First-principles data

Compound & System & Theory & Remark & Result \\
\hline
NaCl-type Al₀.₆₇Sc₀.₃₃N with 8.33% Zn and 8.33% Si substitution on the cation sublattice & zero external stress, random alloy modelled by one Al₂₄Sc₁₆Si₄Zn₄N₄₈ SQS & r2SCAN+rVV10 & - & mean Bader net atomic charge on aluminum 2.52 e; mean Bader net atomic charge on scandium 1.89 e; mean Bader net atomic charge on zinc 1.14 e; mean Bader net atomic charge on silicon 3.06 e; mean Bader net atomic charge on nitrogen -2.24 e \\
zinc blende Al0.67Sc0.33N with Zn on 2.08% of the cation sites and Si on 2.08% of the cation sites & stress-free, one quasi-random Al30Sc16SiZnN48 cell & r2SCAN+rVV10 & - & mean Bader net atomic charge on aluminum 2.48 e; mean Bader net atomic charge on scandium 1.86 e; mean Bader net atomic charge on zinc 1.04 e; mean Bader net atomic charge on silicon 3.12 e; mean Bader net atomic charge on nitrogen -2.26 e \\
tetragonal HfO₂:Al,Mo (P42/nmc, 6.25% Al and 3.12% Mo relative to all cations) & zero external stress, random alloy modelled by one Hf₂₉Al₂MoO₆₄ SQS & r2SCAN+rVV10 & the tetragonal cell is distorted, and is tetragonal only on average & mean Bader net atomic charge on aluminum 2.59 e; mean Bader net atomic charge on hafnium 2.73 e; mean Bader net atomic charge on molybdenum 2.87 e; mean Bader net atomic charge on oxygen -1.36 e \\